Calculations on monoclinic Ti5O9 (#12) (spin-orbit: if heavy) with r2SCAN with the coupling to phonons yield a r2SCAN electronic specific heat coefficient γ, including any spin-orbit correction of 15.08 mJ/(mol K²).
Calculations on hexagonal ThLa3Si8 (#191) with Eliashberg theory (on r2SCAN's linear response, with PBEsol's spin-orbit correction) yield a r2SCAN electronic specific heat coefficient γ, including any spin-orbit correction of 37.88 mJ/(mol K²), an anisotropic Eliashberg T_c (r2SCAN, with any spin-orbit correction) of 12.2 K, an electron-phonon coupling strength of 1.05, an isotropic Migdal–Eliashberg critical temperature of 12.4 K, a superconducting gap variation across the Fermi surface (r2SCAN, SOC-corrected where applicable) of 26 % and a clean-limit London penetration depth (r2SCAN, with any spin-orbit correction) of 58 nm.
Calculations on orthorhombic Sc4As3Te (#65) with Eliashberg theory (on r2SCAN's linear response, with PBEsol's spin-orbit correction) yield a r2SCAN electronic specific heat coefficient γ, including any spin-orbit correction of 5.95 mJ/(mol K²), an anisotropic Eliashberg T_c (r2SCAN, with any spin-orbit correction) of 0.0 K, an electron-phonon coupling strength of 0.18, a r2SCAN superconducting transition temperature from isotropic Eliashberg theory including any spin-orbit correction of 0.0 K, a λ⟨ω²⟩ (r2SCAN, with any SOC correction) of 104 meV² and an Allen–Dynes logarithmic average frequency of 21.9 meV.
With Eliashberg theory (on r2SCAN's linear response, with PBEsol's spin-orbit correction), we obtain for Pd2Te3 (R-3m) a r2SCAN electronic specific heat coefficient γ, including any spin-orbit correction of 6.61 mJ/(mol K²), an anisotropic Eliashberg T_c (r2SCAN, with any spin-orbit correction) of 0.6 K, an electron-phonon coupling strength of 0.47, a r2SCAN superconducting transition temperature from isotropic Eliashberg theory including any spin-orbit correction of 0.4 K, a clean-limit London penetration depth (r2SCAN, with any spin-orbit correction) of 59 nm and a ξ_0 (clean limit, r2SCAN + any SOC correction) of 1419 nm.